formula	space group	case	theory	remark	result	experiment
4H-SiC	-	V_{C}, quasi-cubic C site, spin moment 0 μB in charge state 0 and 1 μB in charge state -1	DFT-HSE06	one charge is never the lowest (negative U)	E(-1/0) - E_VBM 2.76 eV; E_CBM - E(-1/0) 0.38 eV	-
C_i (intralayer) in free-standing monolayer 1T-SnS₂	-	-	r2SCAN+rVV10	such values missed their lab check	E(+1/+2) - E_VBM 0.80 eV; E_CBM - E(+1/+2) 1.15 eV; ε(+2/+1) vs. vacuum -6.31 eV	-
substitutional defect Zr_Mo in an unsupported 2H-MoS₂ sheet one monolayer thick	-	-	dielectric-dependent range-separated hybrid r2SCAN	such values missed their lab check	E(0/+1) - E_VBM 0.26 eV; E_CBM - E(0/+1) 2.49 eV; ε(+1/0) vs. vacuum -6.40 eV; E(-1/0) - E_VBM 1.16 eV; E_CBM - E(-1/0) 1.60 eV; ε(0/-1) vs. vacuum -5.50 eV	-
a vacancy of S beside a vacancy of S in the same plane in free-standing monolayer SnS (puckered)	-	-	r2SCAN+rVV10	the same atoms are lower as another defect; such values missed their lab check	E(-1/0) - E_VBM 1.40 eV; E_CBM - E(-1/0) 0.47 eV; ε(0/-1) vs. vacuum -3.55 eV	-
diamond-cubic Ge	Fd-3m	Bi on Ge's site next to a vacancy of Ge, net spin 2 μB at charge -1 and 1 μB at charge -2	DD-r2SCAN	the spin is unsure; depends on the cell's size	E(-2/-1) - E_VBM 0.35 eV; E_CBM - E(-2/-1) 0.35 eV	-
cubic Sc₂O₃	-	Cuᵢ	r2SCAN with HSE06 band edges	a lower state may be missing; the guest may have taken a host atom's site; a charge may not be stable; less sure for a partly filled d or f shell; the host's gap may be too narrow	E(-1/+1) - E_VBM 4.70 eV; E_CBM - E(-1/+1) 0.99 eV	-
Si	-	Nbᵢ, total magnetic moment 2 μB for q = +1 and 1 μB for q = 0	DD-r2SCAN	-	E(0/+1) - E_VBM 0.56 eV; E_CBM - E(0/+1) 0.59 eV	Si (Fd-3m): defect level above the valence band = 0.62 eV (for Nb, donor, interstitial), defect level below the conduction band = 0.62 eV (single crystal, for Nb, donor, interstitial, DLTS)
sapphire (Al₂O₃)	-	Co_{Al}, most stable configuration of each charge state	DFT-HSE06	not checked against measurements	E(-1/0) - E_VBM 3.23 eV; linear pressure coefficient of ε(0/-1) − E_VBM 37 meV/GPa; ∂(E_CBM − ε(0/-1))/∂P 15 meV/GPa	-